First-principles data

Task: estimate the MACE-MPA-0 (machine-learned potential) result for Pd2Rb3CsH8 [P-4].
Answer: Voigt–Reuss–Hill shear modulus 5.71 GPa, polycrystalline Young's modulus (Hill) 15.27 GPa, ω_max(Γ) of the simulation cell 1868 cm⁻¹, formation energy referenced to the P42/mnm phases of Cs2PdH4 and Rb2PdH4 3.853 meV/atom, polycrystalline Poisson's ratio ν (Hill average) 0.337 and isotropic aggregate VP 2.671 km/s

Task: estimate the MACE-MPA-0 (machine-learned potential) result for CsLiCdO2 [P3m1].
Answer: Voigt–Reuss–Hill shear modulus 24.86 GPa, polycrystalline Young's modulus (Hill) 64.34 GPa, elastic modulus C11 77.70 GPa, elastic modulus C12 28.82 GPa, elastic modulus C13 38.21 GPa and elastic modulus C33 113.8 GPa

Q: What does PET-OMat-S (machine-learned potential) give for ordered Zr2In0.5Al0.5 [P-6m2]?
A: The Voigt–Reuss–Hill shear modulus is 49.85 GPa, the polycrystalline Young's modulus (Hill) is 128.1 GPa, the elastic modulus C11 is 169.8 GPa, the elastic modulus C12 is 89.46 GPa, the elastic modulus C13 is 46.98 GPa and the elastic modulus C33 is 189.8 GPa.

Task: estimate the PET-OMat-S (machine-learned potential) result for CuZrHf2N [P4/mmm].
Answer: Voigt–Reuss–Hill shear modulus 82.14 GPa, polycrystalline Young's modulus (Hill) 210.2 GPa, elastic modulus C11 308.4 GPa, elastic modulus C12 95.30 GPa, elastic modulus C13 81.75 GPa and elastic modulus C33 298.1 GPa